Calculated properties

1. clean α-Al<sub>2</sub>O<sub>3</sub>(0001) surface, O atom (bonded to H and C) of intact adsorbed acetic acid, at a coverage of 0.73/nm²: HSE06 ΔSCF on r2SCAN+rVV10 geometries (remark: at best metastable, as a reacted form is lower; less sure, as electrons probably drifted into a level that the hole pulls down) O 1s XPS binding energy referred to the vacuum level of the surface before adsorption and calibrated to a single measured peak 541.08 eV, ΔE<sub>B</sub>(O 1s) relative to the substrate line 5.85 eV
2. amorphous La2O3 on amorphous HfO2, mean line of the regular O atoms inside the amorphous HfO2 in a stack: HSE06 ΔSCF (remark: one small model of the interface; includes this model's interface dipole) O 1s core level to amorphous La<sub>2</sub>O<sub>3</sub> VBM energy separation (calibrated to one measured peak) 528.20 eV